CrNbVO6 in P42nm / r²SCAN+U / net spin moment: 0.44 μ_B/atom
orthorhombic Cr<sub>5</sub>Rh<sub>6</sub>Sn in Immm / r2SCAN meta-GGA / net spin moment: 0.00 μ_B/atom
Ca6GaSb2 in P-62m / r²SCAN+rVV10 / net spin moment: 0.11 μ_B/atom
Cs3Sc2CrTe6 in C2/m / r²SCAN+rVV10 / net spin moment: 0.25 μ_B/atom